Calculated properties

Fe3 K1 O5 in R32
functional: r²SCAN
D_calc: 4.58 g cm⁻³
energy relative to competing phases: 16 meV/atom
atomization energy per atom: 4.95 eV per atom

Be2 Ni1 Re2 Si1 in Cmcm, no spin
functional: r²SCAN
average volume per atom: 10.7 Å3/atom

B6 Co12 La1 in R-3m
functional: r²SCAN
highest magnetic moment on any atom: 1.35 μ_B
μ_0M: 0.59 T
unsigned degree of spin polarisation at E_F: 26 %
measured: ordered moment 0.84 μB (for Co, 2 K, 18h site, conical structure, neutron diffraction), saturation moment per atom 0.285 μB (4 K, at 2 T)

In1 Lu1 Te2 in R-3m
functional: HSE
calculated energy gap: 0.28 eV

Br5 K1 Os1 in Cmmm
functional: r²SCAN
D_calc: 3.93 g cm⁻³
atomization energy per atom: 2.84 eV per atom
DOS at E_F: 0.26 per eV per atom

Ac2 Al1 Ni1 O6 in I4/mmm, double counting: following, kelvin: 600
functional: PBEsol+DMFT at 600 K, paramagnetic
paramagnetic bandgap E_g calculated with DMFT: 0.0 eV
m*/m_band (DMFT): 3.6
Sommerfeld constant per formula unit calculated within DMFT: 30.0 mJ/(mol K²)
largest long-lived local moment along one axis in paramagnetic DMFT: 1.0 μ_B
maximum instantaneous local moment along a single axis (DMFT): 1.36 μ_B

H5 Li4 Rh1 in I4/mmm
functional: r²SCAN
Bader charge on H: -0.62 e

Hg1 Pd2 Se3 in P-3m1
functional: r²SCAN
shear modulus: 21 GPa
Young's modulus (Y): 56 GPa

K1 Mn1 S2 in C2/c
functional: r²SCAN
net magnetization: 0.00 Bohr magnetons per atom

Rh5 Zr3 in Cmcm
functional: r²SCAN
D_calc: 9.95 g cm⁻³
atomization energy per atom: 6.40 eV per atom
DOS at E_F: 0.37 per eV per atom

La1 Ru1 Si3 in I4mm
functional: r²SCAN
shear modulus: 66 GPa
Young's modulus (Y): 166 GPa

Co2 Cu1 Ge2 in Pmma
functional: r2SCAN with spin-orbit coupling in second variation
orbital moment m_L of the most magnetic atom calculated with r²SCAN: 0.025 μ_B

Cs1 F3 Fe1 in P63/mmc
functional: GGA-PBE
formation enthalpy: -2.29 eV per atom

Cd3 La2 Sn3 in R-3m
functional: GGA-PBEsol
formation enthalpy: -0.50 eV per atom

rutile NiF2 in P42/mnm
functional: r2SCAN+U fit to orders, Monte Carlo
Néel temperature from energy mapping: 53 K
measured: Néel temperature 73 K (rutile)

C1 Mo1 W1 in P31m
functional: r²SCAN
average volume per atom: 12.4 Å3/atom